compound	space group	case	functional	result
Lu(NO3)(OH)2	P21	-	r2SCAN+rVV10	quadrupole coupling size (N) 0.475 MHz; highest NQR line (N) 0.448 MHz
Sr-Ca-Zn-In compound SrCaZnIn	F4̄3m, cubic	-	r²SCAN	interband ε2 (3 eV) 5.3; interband ε2 (5 eV) 5.4
Sr2IrGe2	C2/m	-	r²SCAN	nearest neighbours (Ir–Ge) 2.47 Å; nearest neighbours (Sr–Ge) 3.16 Å
Hf2Co3Zn	R-3m	-	r²SCAN	mean spins with what they induce (Co) 1.1 μB
Y10Ge3Si3	P-62m	-	r²SCAN	resistivity times mean free path along worst axis 47.9 ×10⁻¹⁶ Ω m²
V-Al-Sn compound V₄AlSn	P4/mmm, tetragonal	-	r²SCAN	theoretical band gap 0.00 eV
Cu-Ga-Al compound Cu₇GaAl₄	P1̄, triclinic	-	r²SCAN	interband ε2 (0.5 eV) 97; interband ε2 (0.75 eV) 46; interband ε2 (1 eV) 22; interband ε2 (1.25 eV) 17; interband ε2 (1.5 eV) 21; interband ε2 (2 eV) 27
CoFeAlO₄ (cobalt iron aluminum oxide)	P4₁, tetragonal	-	r2SCAN+U	bulk over shear modulus 2.41; longitudinal sound speed 8.09 km/s; transverse sound speed 4.19 km/s; mean sound speed 4.69 km/s; Debye temperature 648 K; minimum lattice thermal conductivity 2.0 W/(m K)
Ag-Au-Sn compound Ag₄Au₅Sn	P4/mmm, tetragonal	-	r²SCAN	unscreened plasma energy of free electrons 6.84 eV; least unscreened plasma energy over polarisations 6.65 eV; plasmonic quality −ε1/ε2 at 633 nm 1.6; sunlight absorbed by an opaque piece 22 %; daylight through a 10 nm film 33 %; width of hyperbolic range 0.00 eV
Ba-Rh-Au-Zn compound Ba₂RhAuZn₆	Fm3̄m, cubic	Mössbauer hyperfine parameters of 197Au	r²SCAN	quadrupole splitting (Au) 0.00 mm/s
Ba-La-Al compound Ba₃LaAl₈	R3m, rhombohedral	-	r²SCAN	interband ε2 (3 eV) 13; interband ε2 (5 eV) 5.2
Ca₂PtGeSi₂	Fmmm, orthorhombic	-	r²SCAN	nearest neighbours (Pt–Si) 2.33 Å; nearest neighbours (Ge–Si) 2.40 Å; nearest neighbours (Ca–Si) 3.16 Å; nearest neighbours (Ca–Ge) 3.22 Å
MnFeB (manganese iron boride)	Pnma, orthorhombic	-	r²SCAN	elastic constant (C44) 179 GPa; elastic constant (C55) 122 GPa; elastic constant (C66) 202 GPa
Ag3Au8Al2	P2/m	-	r²SCAN	interband ε2 (0.5 eV) 108; interband ε2 (0.75 eV) 59; interband ε2 (1 eV) 34; interband ε2 (1.25 eV) 21; interband ε2 (1.5 eV) 14; interband ε2 (2 eV) 9.3
Sc-Cu-Au-Zn compound Sc₃CuAu₂Zn₃	P6̄2m, hexagonal	-	r²SCAN	quadrupole coupling size (Cu) 3.87 MHz; highest NQR line (Cu) 1.93 MHz; field gradient Vzz (Zn) -0.93 ×10²¹ V/m²; field gradient's asymmetry (Zn) 0.88; quadrupole coupling size (Zn) 2.75 MHz; highest NQR line (Zn) 0.740 MHz
Hf-Ga-Sn compound HfGaSn	Cmcm, orthorhombic	-	r²SCAN	electrons per atom (filled shells, Hf 5d) 3.2; band centre from the Fermi level (filled shells, Hf 5d) -2.19 eV; electrons per atom (filled shells, Ga 4s) 1.1; band centre from the Fermi level (filled shells, Ga 4s) -6.61 eV; electrons per atom (filled shells, Ga 4p) 2.3; band centre from the Fermi level (filled shells, Ga 4p) -3.13 eV